Calculated properties

Formula	Space group	System	Method	Remark	Result
Ga1 Pt2 Zr2	C2/c	-	HSE06	-	density of electronic states g(E) within roughly 0.2 eV on either side of the Fermi level 0.640 states/eV per atom
La1 Ni4 Y2 Zn2	C2/m	-	r2SCAN	-	density of electronic states g(E) within roughly 0.2 eV on either side of the Fermi level 0.661 states/eV per atom
N5 O1 Zr6	C2/m	(010) surface plane, 9.7 Å slab	r2SCAN	-	density of electronic states g(E) within roughly 0.2 eV on either side of the Fermi level 0.515 states/eV per atom
C1 Cr1 Ga1 Nb1	P6₃mc	(112̄0) surface plane, 7.5 Å slab	r2SCAN	-	density of electronic states g(E) within roughly 0.2 eV on either side of the Fermi level 0.525 states/eV per atom; near-E_F spin polarization 32.29 %; maximum spin magnetic moment on a single atom 2.696 μB
Mo3 Nb2 Si10	Fmmm	(010) surface plane, 8.0 Å slab	HSE06	-	density of electronic states g(E) within roughly 0.2 eV on either side of the Fermi level 0.293 states/eV per atom
Au1 Ir2 Zn3	P4/mmm	(110) surface plane, 4.4 Å slab	PBEsol	-	density of electronic states g(E) within roughly 0.2 eV on either side of the Fermi level 1.040 states/eV per atom
Au2 Nb1	Cmcm	(001) surface plane, 9.6 Å slab	r2SCAN+SOC	doubtful: the cells may differ in a second way, such as a distortion that only some of them made, so their differences needn't come from the stated change	density of electronic states g(E) within roughly 0.2 eV on either side of the Fermi level 0.471 states/eV per atom
Sc2AsTe	R-3m	(11-20) surface, 13.8 Å film	MS-B86bl	-	density of electronic states g(E) within roughly 0.2 eV on either side of the Fermi level 0.492 states/eV per atom
Co2 In1 Ti2	P4/mbm	(100) surface plane, 10.5 Å slab	HSE06	-	density of electronic states g(E) within roughly 0.2 eV on either side of the Fermi level 0.417 states/eV per atom
Co3PtPd2	-	(100) film, about 11 Å thick (on the ordered crystal's own axes), with Ir for the outermost Pd	HSE06	-	density of electronic states g(E) within roughly 0.2 eV on either side of the Fermi level 0.246 states/eV per atom; near-E_F spin polarization -4.53 %; maximum spin magnetic moment on a single atom 2.437 μB
Nb1 Pd2	-	(110)-oriented film, thickness ≈ 9 Å, Ti substituted for the outermost Nb	vdW-DF3-opt1	-	density of electronic states g(E) within roughly 0.2 eV on either side of the Fermi level 0.740 states/eV per atom
Ag2 Al4 Cu1 Ir1	P3m1	(112̄0) surface plane, 8.4 Å slab	PBEsol	doubtful: the cells may differ in a second way, such as a distortion that only some of them made, so their differences needn't come from the stated change	density of electronic states g(E) within roughly 0.2 eV on either side of the Fermi level 0.337 states/eV per atom